Calculated properties

Task: estimate the DFT (PBE) result for AlAsInP (P3m1, #156).
Answer: cell length a 4.108 Å and cell parameter along the c axis 6.792 Å

Q: What does DFT-LDA give for a NiPdSi2(010) slab (P21/m, #11) (6.7 Å film)?
A: The DOS near E_F (about ±0.2 eV) is 0.398 states/eV per atom.

Q: What does AM05 give for a N dopant on a C site (N_C) (site 5 of 6) in C6Nb3Si2Zr (P3m1, #156) (16.7% N)?
A: The DOS near E_F (about ±0.4 eV) is 0.418 states/eV per atom.

Q: What does DFT (PBEsol) give for a neutral Mg monovacancy (V_Mg) (site 2 of 2) in ordered Mg0.6Zn0.4O (R-3m, #166) (40-atom cell)?
A: The total spin moment per cell is 1.959 μB and the maximum local spin moment is 0.236 μB.

Q: What does rev-vdW-DF2 give for a sheet of GeBiSbSe4?
A: The cell length a is 4.031 Å and the thickness excluding van der Waals radii is 10.60 Å.

Q: What does revPBE+D3(BJ) give for ordered GeAs0.5P0.5 (Cm, #8)?
A: The hole conductivity effective mass (directional harmonic mean) is 0.331 m0.

Task: estimate the DFT (PBE) result for the (010) surface of VCoSi (Pnma) (5.3 Å film).
Answer: surface energy γ 2.92 J/m²

Q: What does r2SCAN meta-GGA give for an Al dopant on a Zn site (Al_Zn) in As2CaZn2 (P-3m1, #164) (1 in 12)?
A: The cell length a is 4.186 Å, the cell parameter along the c axis is 6.925 Å, the average nearest-neighbor distance at the 4-coordinate dopant site is 2.489 Å and the ΔV_atom/V_atom is 0.807 %.